HISS run on GaTi3 (Pm-3m), (111) surface plane, 6.9 Å slab finished: workfunction = 4.21 eV
DFT-HSE06 run on Co4GaSe8 (F-43m), (001) surface plane, 10.0 Å slab finished: workfunction = 5.79 eV
DFT-PBEsol run on Cu4HfY (P4/mmm), (110) surface plane, 9.4 Å slab finished: workfunction = 3.85 eV
PBEsol+SOC run on AsCaHMn (P4/nmm), (100) surface plane, 3.8 Å slab finished: workfunction = 3.60 eV
SOGGA run on BaGa3, (10-11) film, about 7 Å thick, with Ge for the outermost Ga finished: workfunction = 3.47 eV
DFT-r2SCAN run on N4YZr4 (I4/m), (001) surface plane, 4.5 Å slab finished: workfunction = 2.32 eV
DFT-HSE06 run on Ir5PtSc6 (Cmmm), (010) surface plane, 6.6 Å slab finished: workfunction = 4.25 eV
optB86b-vdW run on HfS2Se2Ta, sheet finished: workfunction = 5.14 eV
DFT-HSE06 run on Ru2Ir3Zn (P4/mmm), (110) surface, 5.7 Å film finished: workfunction = 5.03 eV
BEEF-vdW run on Ru2Si2Yb (I4/mmm), (100) surface plane, 6.2 Å slab finished: workfunction = 4.49 eV
DFT-r2SCAN run on HfMgZn, (100) film, t ≈ 8 Å, outermost Mg atoms replaced with Cd finished: workfunction = 3.67 eV
r2SCAN+SOC run on HfVGe (P4/nmm), (001) surface, 7.2 Å film finished: workfunction = 3.15 eV
DFT-r2SCAN run on Mn3Si4 (I4/mmm), (101) surface, 8.5 Å film finished: workfunction = 4.69 eV
DFT-PBEsol run on B4Ir4La (P42/n), (001) surface plane, 4.0 Å slab finished: workfunction = 4.73 eV
DFT-HSE06 run on AgMgSc4, (101) film, slab thickness of about 13 Å finished: workfunction = 3.14 eV
DFT-PBEsol run on NiPdSb2Sr (P4/nmm), (100) surface plane, 9.0 Å slab finished: workfunction = 3.93 eV